Fe4Ni5, (100) thin film, t_film ≈ 11 Å, surface ∥ parent {110}_cubic by r2SCAN → magnetic moment 1.69 μ_B/atom
Fe2CoB2 (space group P4/mbm) by PBEsol → magnetic moment 0.85 μ_B/atom